First-principles data

Formula	Space group	Case	Theory	Remark	Surface energy γ [J/m2]	experiment
hafnium nickel carbide Hf₂NiC	Cmcm, no. 63	(001)-oriented surface, 5.1 Å film	HSE	doubtful: it includes the strain energy of another functional's geometry	2.81	-
La-Pd-Ga compound La₂PdGa₁₀	I4/mmm, no. 139	(101)-oriented surface, 4.3 Å film	PET-OMat-S (machine-learned potential)	-	0.81	-
MgYAlGe2	P3m1	(11-20) surface, 4.2 Å film	HISS	doubtful: it includes the strain energy of another functional's geometry	0.98	-
TiCo2Al2	I4mm	(100) surface, 11.2 Å film	SOGGA	doubtful: it includes the strain energy of another functional's geometry	2.99	-
calcium zinc germanide Ca₃Zn₂Ge₄	C2/m, no. 12	(110)-oriented surface, 11.7 Å film	r2SCAN+SOC	doubtful: it includes the strain energy of another functional's geometry	0.79	-
Ta-Nb-Rh compound Ta₃Nb₄Rh	P4/mmm, no. 123	(110)-oriented surface, 11.5 Å film	GGA-PBEsol	-	2.53	-
Y3Sc7	C2/m	(010) surface, 4.7 Å film	r²SCAN	-	1.06	-
(110) barium bismuth oxyborate surface	C2/m, no. 12	9.5 Å film	GGA-PBEsol	-	0.70	-
Pt-Ni-Zn compound Pt₂NiZn	I4/mmm, no. 139	(100)-oriented surface, 5.8 Å film	AM05	doubtful: it includes the strain energy of another functional's geometry	2.38	-
Ta-Pd compound TaPd₂	Immm, no. 71	(010)-oriented surface, 3.8 Å film	HSE	doubtful: it includes the strain energy of another functional's geometry	2.45	-
(110) platinum digermanide surface	Pnnm, no. 58	4.2 Å film	r2SCAN+SOC	doubtful: it includes the strain energy of another functional's geometry	1.04	-
(100) YRhPO surface	P4/nmm, no. 129	3.9 Å film	r²SCAN	-	1.26	-
strontium ruthenium germanide SrRuGe₃	P6₃/mmc, no. 194	(112̄0)-oriented surface, 9.2 Å film	GGA-PBEsol	-	1.19	-
(110) nickel pyrophosphate surface	C2/m, no. 12	9.9 Å film	BEEF-vdW	not the ground state; doubtful: it includes the strain energy of another functional's geometry	0.37	-
(112̄0) C40 vanadium disilicide surface	P6₄22, no. 181	7.6 Å film	PET-OMat-S (machine-learned potential)	-	2.10	-
Co-Ag-Cu compound Co₂Ag₂Cu	C2/m, no. 12	(001)-oriented surface, 16.6 Å film	HSE	doubtful: it includes the strain energy of another functional's geometry	0.97	-
(010) zirconium monogermanide surface	Cmcm, no. 63	20.1 Å film	r2SCAN+SOC	doubtful: it includes the strain energy of another functional's geometry	1.48	-
(110) titanium monoselenide surface	Pnma, no. 62	7.5 Å film	LDA	doubtful: it includes the strain energy of another functional's geometry	1.47	-
(010) La₃NTeSe surface	P2₁/m, no. 11	8.4 Å film	GGA-PBEsol	-	0.90	-
Mg-Fe-Rh compound MgFe₄Rh₅	P4/mmm, no. 123	(110)-oriented surface, 4.2 Å film	MACE-MPA-0 (machine-learned potential)	-	1.72	-
Hf-Rh-Zn compound Hf₂RhZn	P4/mmm, no. 123	(110)-oriented surface, 7.0 Å film	r2SCAN+rVV10+SOC	doubtful: it includes the strain energy of another functional's geometry	2.03	-
(112̄0) GaAlAsSb surface	R3m, no. 160	6.3 Å film	HSE03	doubtful: it includes the strain energy of another functional's geometry	0.63	-
(112̄0) In₄P₃As surface	R3m, no. 160	8.4 Å film	GGA-PBEsol	-	0.63	-
indium aluminum arsenide In₅AlAs₆	P31m, no. 157	(101̄0)-oriented surface, 19.1 Å film	r2SCAN+D3(BJ)	-	0.66	-
(100) RhAsP surface	P2₁, no. 4	16.2 Å film	r²SCAN	-	1.12	-
Ca-Y-Zn compound Ca₂YZn₃	P4/mmm, no. 123	(110)-oriented surface, 10.1 Å film	HSE	doubtful: it includes the strain energy of another functional's geometry	0.81	-
Mn2PtNi9	P-3m1	(0001) surface, 12.3 Å film	GGA-PBEsol	-	2.36	-
(010) dinickel silicide surface	Pmmn, no. 59	3.8 Å film	HSE	doubtful: it includes the strain energy of another functional's geometry	2.16	-
(100) double perovskite strontium cobalt tungstate surface	I4/m, no. 87	11.0 Å film	GGA-PBEsol	not the ground state	1.11	-
(100) Si₇C surface	I4̄2m, no. 121	12.9 Å film	HSE	doubtful: it includes the strain energy of another functional's geometry	1.88	-
yttrium iron fluoride YFeF₆	Fm3̄m, no. 225	(001)-oriented surface, 8.2 Å film	LDA+U	doubtful: it includes the strain energy of another functional's geometry	0.67	-
(010) gallium surface	Cmcm, no. 63	8.0 Å film	TM	doubtful: it includes the strain energy of another functional's geometry	0.94	Ga (Cmce): mean surface energy 0.77 J/m² (293 K)